| crystal | case | method | remark | result |
|---|---|---|---|---|
| TiO2(101) (anatase, clean surface) | surface Ti atom (bonded to 5 O, and to N of the adsorbate; 0.8 Å below the adsorbate-free surface's top heavy atom) beside intact adsorbed aniline, adsorbed at an areal density of 0.86/nm² | r2SCAN ΔSCF on r2SCAN+rVV10 geometries | its calibration, in a metal, may not carry over; less sure, as electrons probably drifted into a level that the hole pulls down; less sure for a transition metal in a compound | Ti 2p3/2 core ionization energy (relative to the vacuum level of the surface with no adsorbate, calibrated using one experimental peak) 463.23 eV |
| clean C54-TiSi2(001) | surface Ti atom (bonded to 7 Si, and to O of the adsorbate; 0.1 Å below the adsorbate-free surface's top heavy atom; one of 2 alike) beside reacted SO2 (split into 2 × O (on Si and Ti) and S (on Si and Ti)), adsorbed at an areal density of 0.64/nm² | RPBE ΔSCF on r2SCAN+rVV10 geometries | its lab check passed, but had no case like this; the thin slab distorts; the surface is metastable, as it has a lower form; its calibration, in a metal, may not carry over; other products may be lower | Ti 2p3/2 core-level binding energy (CLBE, Fermi-level reference, aligned to one measured peak) 453.85 eV |